Computed values

r2SCAN meta-GGA predicts that RbVO2(HPO4) [#61] has a mean Bader charge (Rb) of 0.91 e, a mean Bader charge (V) of 2.32 e, a mean Bader charge (H) of 0.68 e, a mean Bader charge (P) of 3.88 e and a mean Bader charge (O) of -1.30 e.

r2SCAN meta-GGA gives Ta4Co3 [#191] a mean Bader charge (Ta) of 0.53 e and a mean Bader charge (Co) of -0.71 e.

r2SCAN+rVV10 predicts that Ba3Pt2Bi4 [C2/m] has a mean Bader charge (Ba) of 1.31 e, a mean Bader charge (Pt) of -1.10 e and a mean Bader charge (Bi) of -0.43 e.

r2SCAN+U+rVV10 predicts that NaTlFeCl5 [C2/c] has a mean Bader charge (Na) of 0.88 e, a mean Bader charge (Tl) of 0.78 e, a mean Bader charge (Fe) of 1.62 e and a mean Bader charge (Cl) of -0.66 e.

r2SCAN meta-GGA gives Be2C [Fm-3m] a mean Bader charge (Be) of 1.68 e and a mean Bader charge (C) of -3.35 e.

r2SCAN meta-GGA predicts that MnFeN2 [#160] has a mean Bader charge (Mn) of 1.44 e, a mean Bader charge (Fe) of 1.39 e and a mean Bader charge (N) of -1.41 e.

r2SCAN meta-GGA gives MgScHf2N4 [Imma] a mean Bader charge (Mg) of 1.72 e, a mean Bader charge (Sc) of 1.81 e, a mean Bader charge (Hf) of 2.24 e and a mean Bader charge (N) of -2.01 e.

r2SCAN+U+rVV10 gives RbMnBr2Cl [#166] a mean Bader charge (Rb) of 0.88 e, a mean Bader charge (Mn) of 1.38 e, a mean Bader charge (Br) of -0.73 e and a mean Bader charge (Cl) of -0.79 e.

r2SCAN meta-GGA predicts that CeAg2TeO6 [#148] has a mean Bader charge (Ag) of 0.69 e, a mean Bader charge (Ce) of 2.42 e, a mean Bader charge (Te) of 3.44 e and a mean Bader charge (O) of -1.21 e.

r2SCAN meta-GGA gives ordered Zr0.2Ti0.8Co [#123] a mean Bader charge (Zr) of 1.25 e, a mean Bader charge (Ti) of 1.32 e and a mean Bader charge (Co) of -1.31 e.

r2SCAN meta-GGA gives ThAu2Ge2 [#139] a mean Bader charge (Th) of 1.90 e, a mean Bader charge (Au) of -0.80 e and a mean Bader charge (Ge) of -0.15 e.

r2SCAN+rVV10 gives C12H9BrN4O [P-1] a mean Bader charge (C) of 0.36 e, a mean Bader charge (H) of 0.13 e, a mean Bader charge (O) of -1.23 e, a mean Bader charge (N) of -1.05 e and a mean Bader charge (Br) of -0.07 e.

r2SCAN meta-GGA predicts that CaAlSi2 [#62] has a mean Bader charge (Ca) of 1.36 e, a mean Bader charge (Al) of 1.54 e and a mean Bader charge (Si) of -1.45 e.

r2SCAN+rVV10 gives CsTlTe [#12] a mean Bader charge (Cs) of 0.76 e, a mean Bader charge (Tl) of 0.22 e and a mean Bader charge (Te) of -0.98 e.

r2SCAN meta-GGA predicts that SrCrZr2N4 [#63] has a mean Bader charge (Sr) of 1.45 e, a mean Bader charge (Cr) of 1.37 e, a mean Bader charge (Zr) of 2.12 e and a mean Bader charge (N) of -1.77 e.

r2SCAN meta-GGA gives Ca2Zn6Sn3 [#189] a mean Bader charge (Ca) of 1.40 e, a mean Bader charge (Zn) of -0.05 e and a mean Bader charge (Sn) of -0.83 e.